{"compound": "cubic Pt₇Ni", "space_group": "No. 225", "system": "(001)-plane biaxial strain: +2%", "method": "MACE-MPA-0 (machine-learned potential)", "remark": "without LO-TO splitting", "ω_max(Γ) [cm^-1]": 193}
{"compound": "LaAu2Zn3", "space_group": "P6/mmm", "method": "SevenNet-l3i5 (machine-learned potential)", "bulk modulus B0 [GPa]": 90}
{"compound": "ScPdAuZn", "space_group": "F-43m", "method": "MACE-MPA-0 (machine-learned potential)", "G_VRH [GPa]": 15.17, "E_VRH [GPa]": 43.38, "elastic constant C11 [GPa]": 104.0, "elastic constant C12 [GPa]": 101.3, "elastic constant C44 [GPa]": 44.34, "Poisson's ratio νH in the Hill approximation": 0.429}
{"compound": "tetragonal CaTiIr₂Ge", "space_group": "No. 119", "method": "HISS", "bulk modulus B0 [GPa]": 153}